HSE06 on r2SCAN geometries predicts that an O atom (bonded to 1 In, 1 Ga and 1 Zn; 3.40 Å from the defect) at an O vacancy holding one H (charge +1; as H on metal; the missing O was bonded to 1 Ga and 2 Zn; nearest metals Ga at 1.5 Å, Zn at 2.0 Å, Zn at 2.6 Å, Ga at 2.9 Å and Ga at 2.9 Å) in amorphous InGaZnO$_4$ cooled from the melt at 3 K/ps (remark: such values missed their lab check; a learned potential made the glass; includes a lasting rearrangement of the glass) has a NQCC C_Q for ¹⁷O of -4.98 MHz.